crystal; symmetry; theory; superconducting temperature by anisotropic Eliashberg theory, with spin-orbit coupling [K]
Ca₃Pt₇B₂; No. 166; anisotropic Eliashberg theory in PBEsol, with spin-orbit coupling; 0.0
A15 Ta₃Sn; -; anisotropic Eliashberg theory in PBEsol, with spin-orbit coupling; 19.4
LiSb2Te4; R-3m; anisotropic Eliashberg theory in PBEsol, with spin-orbit coupling; 0.4
Nb₂Te₂Se; No. 11; anisotropic Eliashberg theory in PBEsol, with spin-orbit coupling; 2.0
Nb₂Te₂S; No. 11; anisotropic Eliashberg theory in PBEsol, with spin-orbit coupling; 0.8
AuPb₃; No. 121; anisotropic Eliashberg theory in PBEsol, with spin-orbit coupling; 3.8